Computed values

monoclinic hafnium dioxide, W_{Hf}–S_{O} center, charge 0, spin 1, on the O site with 3 Hf at a mean 2.08 Å, about C1 symmetry, nucleus: Hf with 6 O at 2.03 to 2.25 Å and 1 S at 2.53 Å, 3.49 Å from the atom with the most spin
functional: DD-PBE0 on HSE06 geometries
Voronoi atomic spin population ρ: 0.011 electrons

4H-SiC (space group P63mc), B on C's site next to Si on C's site, 4H polytype, charge 0, spin 1/2, on the quasi-cubic site of C and the quasi-cubic site of C, about C1 symmetry, nucleus: C with 4 Si at 1.88 to 1.89 Å, 3.11 Å from the atom with the most spin
functional: r²SCAN on HSE06 geometries
Voronoi atomic spin population ρ: 0.053 electrons